DFT results

TmNi4In (space group F-43m), neutral V_Tm, 24-atom supercell by PBEsol -> spin polarisation near the Fermi level -50.06 %, largest spin moment on one atom 1.484 μB